aqueous [In(CH3N5)(OH)2(H2O)3]⁺ (distorted octahedral, singlet, ligand bound by 1 ring N, protonated at ring N; ligand, in any protonation state: 5-aminotetrazolate) was studied in ωB97M-V/SMD//B3LYP-D4 with no outer waters, where its orbital energy of the HOMO equals -9.628 eV, its orbital energy of the possibly diffuse LUMO equals 0.210 eV, its ΔG_solv (implicit solvent) equals -339.5 kJ mol⁻¹ and its dipole moment in the center-of-mass frame equals 7.60 D.
Within ωB97M-V/SMD//B3LYP-D4 with no outer waters, the aqueous [Ru(C₅H₁₀NO₂S)(H₂O)₃]²⁺ ion (octahedral, doublet, ligand bound by 1 amine N, 1 carboxyl O and 1 thioether S; ligand, in any protonation state: L-methioninate) is found to have an orbital energy of the HOMO of -10.028 eV, an orbital energy of the possibly diffuse LUMO of -1.647 eV, a ΔG_solv (implicit solvent) of -921.8 kJ mol⁻¹ and a dipole moment in the center-of-mass frame of 17.08 D.
Within ωB97M-V/SMD//B3LYP-D4 with no outer waters, the [Si(C₃H₅O₃)(OH)₃] species in an aqueous medium (tetrahedral, singlet, ligand bound by 1 alcohol O, protonated at carboxyl O; ligand, in any protonation state: L-lactate) is found to have an orbital energy of the HOMO of -10.684 eV, an orbital energy of the possibly diffuse LUMO of 0.687 eV, a ΔG_solv (implicit solvent) of -66.3 kJ mol⁻¹ and a dipole moment μ of 3.62 D.
Within ωB97M-V/SMD//B3LYP-D4 with no outer waters, In(OH)₄⁻ (aq) (tetrahedral coordination, spin singlet) is found to have an orbital energy of the HOMO of -10.221 eV, an orbital energy of the possibly diffuse LUMO of 0.280 eV, a ΔG_solv (implicit solvent) of -305.6 kJ mol⁻¹ and a dipole moment in the center-of-mass frame of 5.60 D.
Within ωB97M-V/SMD//B3LYP-D4 with no outer waters, the [Cu(C₅H₇O₂)(OH)(H₂O)₂] species in an aqueous medium (square pyramidal, doublet, ligand bound by 2 carbonyl O; ligand, in any protonation state: acetylacetonate) is found to have an orbital energy of the HOMO of -8.804 eV, an orbital energy of the possibly diffuse LUMO of 0.065 eV, a ΔG_solv (implicit solvent) of -136.6 kJ mol⁻¹ and a dipole moment μ of 10.25 D.
[Ga(H₂PO₄)(OH)(H₂O)₄]⁺ in aqueous solution (octahedral, singlet, ligand bound by 1 phosphoryl O, protonated at phosphoryl O ×2; ligand, in any protonation state: phosphate) was studied in ωB97M-V/SMD//B3LYP-D4 with no outer waters, where its orbital energy of the HOMO equals -10.955 eV, its orbital energy of the possibly diffuse LUMO equals 0.322 eV, its ΔG_solv (implicit solvent) equals -414.0 kJ mol⁻¹ and its dipole moment in the center-of-mass frame equals 16.19 D.
aqueous [NiCl(H2O)5]⁺ (octahedral, triplet) was studied in ωB97M-V/SMD//B3LYP-D4 with no outer waters, where its orbital energy of the HOMO equals -9.891 eV, its orbital energy of the possibly diffuse LUMO equals 0.467 eV, its ΔG_solv (implicit solvent) equals -339.9 kJ mol⁻¹ and its dipole moment in the center-of-mass frame equals 9.10 D.
[Pt(C₅H₇O₂)(H₂O)₂]⁺ in aqueous solution (square planar, singlet, ligand bound by 2 carbonyl O; ligand, in any protonation state: acetylacetonate) was studied in ωB97M-V/SMD//B3LYP-D4 with no outer waters, where its orbital energy of the HOMO equals -9.144 eV, its orbital energy of the possibly diffuse LUMO equals 0.339 eV, its ΔG_solv (implicit solvent) equals -254.8 kJ mol⁻¹ and its dipole moment in the center-of-mass frame equals 3.13 D.
Within ωB97M-V/SMD//B3LYP-D4 with no outer waters, the [Zn(C₄H₅NO₄)(H₂O)₃] species in an aqueous medium (octahedral, singlet, ligand bound by 1 amine N and 2 carboxyl O; ligand, in any protonation state: L-aspartate) is found to have an orbital energy of the HOMO of -9.757 eV, an orbital energy of the possibly diffuse LUMO of 0.478 eV, a ΔG_solv (implicit solvent) of -285.3 kJ mol⁻¹ and a dipole moment μ of 23.04 D.
Within ωB97M-V/SMD//B3LYP-D4 with no outer waters, [TiF₂(H₂O)₄]⁺ in aqueous solution (octahedral coordination, spin doublet) is found to have an orbital energy of the HOMO of -8.873 eV, an orbital energy of the possibly diffuse LUMO of 0.422 eV, a ΔG_solv (implicit solvent) of -380.1 kJ mol⁻¹ and a dipole moment in the center-of-mass frame of 1.86 D.
the [CdF₃(OH)]²⁻ anion in water (tetrahedral coordination, spin singlet) was studied in ωB97M-V/SMD//B3LYP-D4 with no outer waters, where its orbital energy of the HOMO equals -9.874 eV, its orbital energy of the possibly diffuse LUMO equals 0.750 eV, its ΔG_solv (implicit solvent) equals -875.1 kJ mol⁻¹ and its dipole moment in the center-of-mass frame equals 3.33 D.
Within ωB97M-V/SMD//B3LYP-D4 with no outer waters, the aqueous [Mn(NH₃)(OH)(H₂O)₄]²⁺ ion (high-spin octahedral, S = 2) is found to have an orbital energy of the HOMO of -10.768 eV, an orbital energy of the possibly diffuse LUMO of -1.253 eV, a ΔG_solv (implicit solvent) of -961.0 kJ mol⁻¹ and a dipole moment in the center-of-mass frame of 11.18 D.
Within ωB97M-V/SMD//B3LYP-D4 with no outer waters, H₃PO₄(aq) (singlet, protonated at phosphoryl O ×3; ligand, in any protonation state: phosphate) is found to have an orbital energy of the HOMO of -11.411 eV, an orbital energy of the possibly diffuse LUMO of 0.732 eV, a ΔG_solv (implicit solvent) of -77.8 kJ mol⁻¹ and a dipole moment μ of 5.22 D.
CeF₃(OH)⁻ (aq) (tetrahedral, doublet) was studied in ωB97M-V/SMD//B3LYP-D4 with no outer waters, where its orbital energy of the HOMO equals -7.641 eV, its orbital energy of the possibly diffuse LUMO equals 0.525 eV, its ΔG_solv (implicit solvent) equals -303.1 kJ mol⁻¹ and its dipole moment in the center-of-mass frame equals 1.28 D.
Within ωB97M-V/SMD//B3LYP-D4 with no outer waters, the aqueous [Bi(H₂O₂)(OH)(H₂O)₄]²⁺ ion (distorted pentagonal pyramidal, singlet, ligand bound by 1 OH, protonated at O and coordinated O; ligand, in any protonation state: peroxide) is found to have an orbital energy of the HOMO of -11.303 eV, an orbital energy of the possibly diffuse LUMO of 0.317 eV, a ΔG_solv (implicit solvent) of -1005.5 kJ mol⁻¹ and a dipole moment in the center-of-mass frame of 9.37 D.
Within ωB97M-V/SMD//B3LYP-D4 with no outer waters, the [Sb(NH₃)(OH)₃] species in an aqueous medium (seesaw-shaped, spin multiplicity 1) is found to have an orbital energy of the HOMO of -9.160 eV, an orbital energy of the possibly diffuse LUMO of 0.956 eV, a ΔG_solv (implicit solvent) of -93.2 kJ mol⁻¹ and a dipole moment μ of 6.67 D.
the aqueous [Fe(NH₃)₄(H₂O)₂]²⁺ ion (high-spin octahedral, S = 2) was studied in ωB97M-V/SMD//B3LYP-D4 with no outer waters (remark: a species may have a lower form), where its orbital energy of the HOMO equals -8.368 eV, its orbital energy of the possibly diffuse LUMO equals 0.537 eV, its ΔG_solv (implicit solvent) equals -809.3 kJ mol⁻¹ and its dipole moment in the center-of-mass frame equals 3.31 D.
Within ωB97M-V/SMD//B3LYP-D4 with no outer waters, aqueous C6H14NO4⁺ (singlet, protonated at alcohol O ×2, amine N and carboxyl O; ligand, in any protonation state: bicinate) is found to have an orbital energy of the HOMO of -10.714 eV, an orbital energy of the possibly diffuse LUMO of 0.854 eV, a ΔG_solv (implicit solvent) of -297.3 kJ mol⁻¹ and a dipole moment in the center-of-mass frame of 7.29 D.
Within ωB97M-V/SMD//B3LYP-D4 with no outer waters, the [Zr(HPO₄)(H₂PO₄)(OH)(H₂O)₄] species in an aqueous medium (pentagonal bipyramidal, singlet, ligand bound by 2 phosphoryl O, protonated at phosphoryl O ×3; ligand, in any protonation state: phosphate) is found to have an orbital energy of the HOMO of -10.203 eV, an orbital energy of the possibly diffuse LUMO of 0.523 eV, a ΔG_solv (implicit solvent) of -333.4 kJ mol⁻¹ and a dipole moment μ of 23.89 D.
Within ωB97M-V/SMD//B3LYP-D4 with no outer waters, [Co(C₄H₅O₆)(H₂O)₄]⁺ in aqueous solution (octahedral, quartet, ligand bound by 1 alcohol OH and 1 carboxyl O, protonated at alcohol O, carboxyl O and coordinated alcohol O; ligand, in any protonation state: L-tartrate) is found to have an orbital energy of the HOMO of -10.140 eV, an orbital energy of the possibly diffuse LUMO of 0.476 eV, a ΔG_solv (implicit solvent) of -445.2 kJ mol⁻¹ and a dipole moment in the center-of-mass frame of 22.75 D.
aqueous [Cr(HPO4)(H2O)5]⁺ (octahedral, quartet, ligand bound by 1 phosphoryl O, protonated at phosphoryl O; ligand, in any protonation state: phosphate) was studied in ωB97M-V/SMD//B3LYP-D4 with no outer waters, where its orbital energy of the HOMO equals -10.070 eV, its orbital energy of the possibly diffuse LUMO equals 0.087 eV, its ΔG_solv (implicit solvent) equals -531.4 kJ mol⁻¹ and its dipole moment in the center-of-mass frame equals 26.40 D.
Within ωB97M-V/SMD//B3LYP-D4 with no outer waters, the [Zn(CH₂N₅)(OH)(H₂O)₂] species in an aqueous medium (distorted tetrahedral, singlet, ligand bound by 1 ring N; ligand, in any protonation state: 5-aminotetrazolate) is found to have an orbital energy of the HOMO of -9.357 eV, an orbital energy of the possibly diffuse LUMO of 0.540 eV, a ΔG_solv (implicit solvent) of -220.4 kJ mol⁻¹ and a dipole moment μ of 20.31 D.
Within ωB97M-V/SMD//B3LYP-D4 with no outer waters, [In(OH)₂(H₂O)₄]⁺ in aqueous solution (singlet octahedral complex) is found to have an orbital energy of the HOMO of -10.793 eV, an orbital energy of the possibly diffuse LUMO of 0.095 eV, a ΔG_solv (implicit solvent) of -381.3 kJ mol⁻¹ and a dipole moment in the center-of-mass frame of 8.01 D.
aqueous [RuF5(OH)]²⁻ (octahedral, triplet) was studied in ωB97M-V/SMD//B3LYP-D4 with no outer waters, where its orbital energy of the HOMO equals -8.938 eV, its orbital energy of the possibly diffuse LUMO equals -0.565 eV, its ΔG_solv (implicit solvent) equals -862.2 kJ mol⁻¹ and its dipole moment in the center-of-mass frame equals 3.06 D.